DFT results

compound; symmetry; case; method; remark; result
PtSeTe; Cm, #8; point defect Br_Se (site 2 of 3), 1-in-9 replacement; rev-vdW-DF2; -; density of states within about 0.4 eV of the Fermi level 0.381 states/eV per atom
(010) thallium metavanadate surface; Pbcm, #57; film thickness 11.0 Å; r2SCANh; -; electron affinity 3.88 eV
(010) β-sodium aluminate surface; -; film thickness 10.6 Å; AM05; doubtful: it includes the strain energy of another functional's geometry; surface energy 1.48 J/m2
(100) LiIr3 surface; Imm2, #44; film thickness 5.3 Å; DFT-PBEsol; -; work function 4.49 eV